{"formula": "KAgZn3O4", "sg": "Cm, #8", "xc": "DFT-HSE06", "average distance between O and its 2 nearest neighbours [Å]": 1.967}
{"formula": "ScTe", "sg": "P63/mmc", "case": "+1.6% biaxial strain in the (0001) plane, other dimensions held", "xc": "DFT-r2SCAN", "lowest zone-center optical phonon frequency (negative if imaginary) [cm⁻¹]": 71.42}
{"formula": "ordered Mg0.75Cd0.25O", "sg": "P-6m2, #187", "xc": "DFT (LDA)", "calculated bandgap energy [eV]": 1.61}
{"formula": "ZnSiN2", "sg": "I-42d", "case": "at 5 GPa", "xc": "GW (G₀W₀@r2SCAN)", "calculated bandgap energy [eV]": 4.84}